r²SCAN+rVV10 gives Ni5Pd (space group P4/mmm) a density of states N(E) averaged over approximately E$_{F}$ ± 0.2 eV of 1.272 states/eV per atom, a spin polarization around the Fermi energy of -76.62 % and a maximum spin magnetic moment on a single atom of 0.815 Bohr magnetons.